PBE run on intermetallic TaCoAl10 [R-3, No. 148] finished: density of states within about 0.4 eV of the Fermi level = 0.353 states/eV per atom
PBE run on VPt2NiSi2 [Pmc21] finished: density of states within about 0.4 eV of the Fermi level = 0.648 states/eV per atom, spin polarisation near the Fermi level = 12.87 %, largest spin moment on one atom = 1.443 μB